First-principles data

Formula  Space group  Case  Functional  Remark  A_iso(⁷⁵As) [MHz]  b(⁷⁵As) (anisotropic hf term, A∥ = a + 2b) [MHz]
quartz (O2Si)  P3_221  substitutional As impurity at the Si site next to a substitutional Ga impurity at the Si site (AsSi–GaSi), charge -1, spin 1/2, about C1 symmetry, nucleus: As with 4 O at 1.69 to 1.88 Å, part of the defect and with the most spin  HSE06  this charge is never the stable one; the isotropic part lacks core polarization; in a test radical the isotropic part was over 25% off the all-electron value  4040  90.1
zinc blende AsGa  -  substitutional W impurity at the Ga site (WGa), charge +1, spin 1, about Td symmetry, nucleus: As with 4 Ga at 2.45 to 2.46 Å, 6.18 Å from the atom with the most spin, mean of 12 alike  PBEsol on HSE06 geometries  the isotropic part lacks core polarization; in a test radical the isotropic part was over 25% off the all-electron value  4.07  0.59
alpha-GaN  -  substitutional As impurity at the N site next to a substitutional Mn impurity at the Ga site (AsN–MnGa), charge -1, spin 5/2, about C3v symmetry, nucleus: As with 3 Ga at 2.25 Å and 1 Mn at 2.35 Å, part of the defect, 2.35 Å from the atom with the most spin  HSE06  the isotropic part lacks core polarization; in a test radical the isotropic part was over 25% off the all-electron value  37.4  0.96
alpha-Ge  -  substitutional As next to a lattice vacancy (AsGe–VGe), at the measured lattice, charge -2, spin 1/2, about Cs symmetry, nucleus: As with 3 Ge at 2.47 to 2.48 Å, part of the defect, 3.52 Å from the atom with the most spin  HSE06  probably depends on the cell's size; sensitive to the k-mesh; the isotropic part lacks core polarization; in a test radical the isotropic part was over 25% off the all-electron value  -11.2  0.43
4H-SiC  P63mc  As on Si's site next to vanadium (V, which isn't a vacancy) on Si's site, 4H polytype, charge +1, spin 1/2, on the hexagonal site of Si and the quasi-cubic site of Si, about Cs symmetry, nucleus: As with 4 C at 1.91 to 1.93 Å, part of the defect, 3.17 Å from the atom with the most spin  r2SCAN on HSE06 geometries  the isotropic part lacks core polarization; in a test radical the isotropic part was over 25% off the all-electron value  188  7.60